DFT results

Calculations on the reaction Hf(dmpe)* + 4 Cl* → Hf vacancy + HfCl4(dmpe)(g) (dmpe = 1,2-bis(dimethylphosphino)ethane) at a top Hf atom (originally bonded to 4 O and 3 Cl) on chlorinated monoclinic HfO2(-111), with 9.2 Cl per nm² (1.31 nm² cell) with ωB97M-V//r2SCAN+rVV10 (remark: not checked against measurements; includes the strain of a crowded layer; may include a rearrangement of the surface) yield a desorption energy (E_des) of the etch product of 1.90 eV. Calculations on the ligand redistribution AlH(CH3)2(g) + SiH4(g) → AlH2(CH3)(g) + SiH3CH3(g) with r2SCAN-D4//ωB97X-D3(BJ) (remark: not checked against measurements) yield a ΔH_rxn at 298 K of 5.1 kJ/mol. With DD-PBE0 on HSE06 geometries, we obtain for a magnesium–silicon defect pair (MgB–SiB) in BN (boron nitride) (space group F-43m, no. 216) (charge +1, spin 1/2, about Cs symmetry, nucleus: Mg with 4 N at 1.82 to 1.85 Å, part of the defect, 1.84 Å from the atom with the most spin) (remark: the isotropic part lacks core polarization) a ²⁵Mg isotropic hyperfine coupling constant of 4.36 MHz and an axial component b of the ²⁵Mg hyperfine tensor (A∥ = A_iso + 2b) of -4.02 MHz. With transition-state theory on HSE06-D3(BJ)//r2SCAN+rVV10, we obtain for the reaction O-Mn(iPr-amd)* + N2H4 → O-Mn(NHNH2)* + HiPr-amd (co-reactant's ligand exchange; following O-H* + Mn(iPr-amd)2 → O-Mn(iPr-amd)* + HiPr-amd; the grafted Mn is bonded to one O and one OH of the surface; iPr-amd = N,N'-diisopropylacetamidinato) on α-cristobalite SiO2(101) with 4.9 single silanols per nm² (1.63 nm² cell) (remark: r2SCAN+rVV10 missed its lab check on barriers; a barrierless path may exist; a lower path may exist; the products lie above the transition state) a log10 of the rate constant in s⁻¹ from the adsorbed state at 400 °C of 7.8. With DD-PBE0 on HSE06 geometries, we obtain for a magnesium–sulfur defect pair (MgAl–SN) in AlN (aluminum nitride) (charge +1, spin 1/2, about Cs symmetry, nucleus: Mg with 4 N at 1.97 to 2.41 Å and 1 S at 2.35 Å, part of the defect, 2.12 Å from the atom with the most spin) a ²⁵Mg quadrupolar coupling constant CQ of -19.2 MHz and a spin density integrated over the atom's Voronoi cell of 0.028 electrons. Calculations on Ti(NMe2)4 adsorbed on fluorinated rutile TiO2(110), with 5.2 terminal F and 5.2 bridging F per nm² (coverage 0.87 per nm², reacted: its Ti on 2 F, rearranged, and in the adsorbate 1 N-N bond formed) with HSE06-D3//r2SCAN+rVV10 (remark: not checked against measurements; electrons probably enter the slab's conduction band, so it's sensitive to the cell and method; depends on the slab's thickness; the surface is metastable, as it has a lower form; other products may be lower) yield an E_ads for reactive adsorption from the gas phase (negative if exothermic) of -2.43 eV. Calculations on AlH(dmap) adsorbed on Al-terminated Ni2Al3(10-11) (dmap: 1-dimethylamino-2-propoxide) with optB88-vdW//rev-vdW-DF2 (remark: the same calculation in rev-vdW-DF2 missed its lab check) yield a formation energy relative to Al(s), CH4(g), H2O(g), NH3(g) and H2(g) of 1.46 eV. With rev-vdW-DF2 on r2SCAN+rVV10 geometries, we obtain for the reaction Si-CH3 + HBr → Si-Br + CH4 of one molecule with one Si-CH3 bond in methylated silica glass (SiCOH) with three Si atoms per methyl group (simulation cell Si30C10O55H30) (at one 1.83 Å Si–C linkage selected for a low-energy saddle point, target Si bonded to 3 O and 1 C, leaving C to 3 H and 1 Si, with Si–C–X angles of 110°, 110° and 112°) (remark: not checked against measurements; the glass is a bond-switching model) an energy of the molecular precursor state relative to the gas-phase molecule plus the empty glass of -0.20 eV. With harmonic transition-state theory on r2SCAN+rVV10//rev-vdW-DF2, we obtain for the reaction SiI3OC(CH3)(CHC(CH3)(O))* → SiI2OC(CH3)(CHC(CH3)(O))* + I* on Co/Si-terminated CoSi2(110) (remark: the same calculation in rev-vdW-DF2 missed its lab check on barriers; the saddle has no imaginary mode on a rigid slab) a log10(k_rev/s⁻¹) at 300 °C, per site at unit coverages of -5.4 and a log₁₀ of the surface reaction probability per collision from the gas phase at 300 °C of 0.0. With harmonic transition-state theory on RPBE//rev-vdW-DF2, we obtain for the reaction MoHCp(CO)3* → MoHCp(CO)2* + CO* on Mo(110) precovered with 11.4 O per nm² (1.75 nm² cell) (remark: the layer has a lower arrangement that the search missed; may be too fast, as any rise to the separated fragments isn't counted) a log10 of the unblocked reaction probability per gas-surface encounter at 300 °C (no blocking by the layer) of -8.2. Calculations on the product complex of the gas-phase abstraction NbH3Cp2 + O → NbH2Cp2 + OH (triplet) with ωB97X-D3(BJ) yield a niobium–hydrogen distance for the bond that the reaction cleaves of 2.79 Å, a Mayer bond order for the niobium–hydrogen bond that undergoes cleavage in the reaction of 0.07, a d(O–H) for the bond formed by the reaction of 0.99 Å and a MBO of the O–H bond that forms in the reaction of 0.91. With DD-r2SCAN, we obtain for a tungsten–hydrogen defect pair (W_Hf–H_i) in HfZrO4 (HZO) (space group Pc, no. 7) (overall spin moment 1 μB when the defect charge is +2, 2 μB when it is +1, metastable arrangement when it is +1) (remark: the pair isn't bound at some charges; such values missed their lab check) an Eem for electron capture at q = +2 (vertical, if radiative) of 1.81 eV and an E_abs for electron photoemission to the conduction band from q = +1 (vertical) of 3.75 eV. With HSE06 hybrid DFT, we obtain for rhenium on the magnesium site (ReMg) in MgZnO2 (space group Pmc2_1, no. 26) (ordered phase of the alloy) (remark: spin-orbit coupling matters here, and is left out; less sure for a partly filled d or f shell; a charge may not be stable; the host's gap may be too narrow) a trap level Et − Ev (+2/+1) of 3.17 eV, a trap depth Ec − Et (+2/+1) of 0.69 eV, a trap level Et − Ev (+1/0) of 3.24 eV and a donor ionization energy (+1/0) of 0.63 eV. With optB86b-vdW on r2SCAN geometries, we obtain for vacancy-mediated gold diffusion in ZrB2 (zirconium diboride) (space group P6/mmm, no. 191) (substituting for Zr, as a complex with a vacant Zr site) (remark: the same calculation in r2SCAN missed its lab check; may not be converged with the cell's size) an activation energy for diffusion with a frozen-in vacancy concentration of 4.18 eV. With ωB97M-V/SMD//B3LYP-D4, we obtain for the aqueous cleavage of the Si-C bond of SiF3-CH2F (a cluster model of a low-k film, as made or after a plasma) by HF2⁻ (3 further explicit waters, etchant at 1 mol/L, associative path) (remark: this method missed its lab check; the change with temperature is unreliable) a maximum Gibbs energy rise from the reactants or any minimum to a later transition state at 80 °C of 96.5 kJ/mol and a log10 k (Eyring, per bond, k in s⁻¹, 80 °C, 1 M etchant) of -1.4. Calculations on an O atom (neighbours Zn at 1.91 Å (which has 3 O), In at 2.10 Å (5 O), In at 2.10 Å (4 O); 2.87 Å from the defect) at an O vacancy (charge 0; the missing O was bonded to 2 In, 1 Ga and 1 Zn; nearest metals Zn at 1.8 Å, Ga at 1.9 Å, In at 2.6 Å, In at 2.6 Å and Ga at 3.3 Å) in low-density amorphous InGaZnO4 (4.75 g/cm³) (broadened by 1 eV, energy scale aligned to the experimental peak of ZnO) with r2SCAN with half a core hole (remark: not checked against measurements; a learned potential made the glass) yield a peak absorption cross section at the oxygen K edge (1st peak out of 4) of 1.38 Mb, an O K-edge absorption cross section at the 2nd of 4 peaks of 0.72 Mb, an O K-edge XANES intensity at the top of peak 3 of 4 (as a cross section) of 0.56 Mb and a photoabsorption cross-section σ at O K-edge peak 4 of 4 of 0.64 Mb. With RPBE, we obtain for Fe at the coincidence boundary between Mo (001) and TiN (001) (area per solute 0.79 nm², supercell with 8:9 surface cells, rotation angle 45°, in-plane strains in TiN of -0.7% and -0.7%) (remark: the same calculation in r2SCAN missed its lab check; an idealized interface, with no sites tried inside the TiN) a Δ(2γ_int) per solute atom in the Rice-Wang model, solute on the TiN fracture surface (negative = embrittling) of 3.61 eV. With r2SCAN+rVV10 on rescaled r2SCAN geometries, we obtain for the bound Br–vacancy pair, with the vacancy on the Ti site, in Ti5Si3 (pentatitanium trisilicide) (space group P6_3/mcm, no. 193) (most stable of the nonequivalent Ti vacancy sites) (remark: not checked against measurements; includes the vacancy's move to another kind of site) a log₁₀ cv for 50% Br trapping at 100 °C (cv in vacancies per host atom) of -6.2, a log₁₀ cv for 50% Br trapping at 400 °C (cv in vacancies per host atom) of -4.2 and a log₁₀ cv for 50% Br trapping at 800 °C (cv in vacancies per host atom) of -3.2. With LDA + Kubo-Greenwood on PBEsol geometries, we obtain for randomly placed Cr vacancies in Cr3Si (space group Pm-3n) (6.2 per 100 lattice sites, or 8% of the Cr sites, begun with parallel moments, atoms at rest, averaged over directions, two spin channels in parallel) (remark: spin mixing could raise it; from only one cell) a residual electrical resistivity of 104 μΩ·cm and a residual electrical resistivity normalized by defect concentration of 17 μΩ cm per % of sites. Calculations on vanadium (V, which isn't a vacancy) on Si's site next to interstitial C in 4H-SiC (space group P63mc) (4H polytype, charge +1, spin 1, on the quasi-cubic site of Si, about C3v symmetry, nucleus: V with 5 C at 1.75 to 2.24 Å and 3 Si at 2.58 Å, part of the defect and with the most spin) with HSE06 hybrid DFT (remark: transition-metal guests' couplings missed their lab check; the ground state is unsure; the orbital term is left out, and may be large) yield a ⁵¹V anisotropic hyperfine coupling constant b (A∥ = A_iso + 2b) of 4.88 MHz. Calculations on the reaction S-S + HCl → S-Cl + H-S of one molecule with one S-S bond in GeS2 glass (lowest identified by screening such bonds) with r2SCAN on r2SCAN+rVV10 geometries (remark: the same calculation in r2SCAN+rVV10 missed its lab check on reaction energies; a learned potential made the glass) yield an energy of the product minus that of the free molecule plus the empty glass of -0.08 eV. Calculations on the etch step CHF3(g) → CHF2 (on 1 As) + F (on 1 Ga) (CHF3 breaking its C-F bond) on bare GaAs(110) (1.35 nm² cell) with rev-vdW-DF2//r2SCAN+rVV10 (remark: not checked against measurements) yield a reactant adsorption energy (negative if bound) of -0.22 eV and a product energy relative to the separated reactants of -0.62 eV. With transition-state theory on HSE06-D3(BJ)//r2SCAN+rVV10, we obtain for the reaction N-H* + AlCl3 → N-AlCl2* + HCl (first ligand exchange) on Si(100)-(2×1), with one NH2 and one H on each dimer, and every NH2 on the same side of the row (1.18 nm² cell) (remark: r2SCAN+rVV10 missed its lab check on barriers; the products lie above the transition state; the saddle may be that of another motion) a log10 of the rate constant (s⁻¹) for reaction from the adsorbed state at 100 °C of 2.3, a log10 of the rate constant (s⁻¹) for reaction from the adsorbed state at 200 °C of 4.7, a log10 of the rate constant (s⁻¹) for reaction from the adsorbed state at 300 °C of 6.3 and a log10 of the rate constant (s⁻¹) for reaction from the adsorbed state at 400 °C of 7.4. Calculations on the Pt(111)/wz-AlN(0001)/Pt(111) heterostructure under short-circuit conditions (8 cation planes thick, fcc Pt strained to fit the film, single domain, with 1/3 O added for each outermost cation at its top interface, polarized away from the top interface, planes counted from the interface that the polarization points away from) with r2SCAN+rVV10 (remark: not checked against measurements; an electrode reconstructed; an interface reacted) yield an out-of-plane polar cation–anion displacement in cation layer 1 of 1.67 Å, an out-of-plane polar cation–anion displacement in cation layer 2 of 0.59 Å, an out-of-plane polar cation–anion displacement in cation layer 3 of 0.59 Å, an out-of-plane polar cation–anion displacement in cation layer 4 of 0.59 Å, an out-of-plane polar cation–anion displacement in cation layer 5 of 0.59 Å and an out-of-plane polar cation–anion displacement in cation layer 6 of 0.59 Å.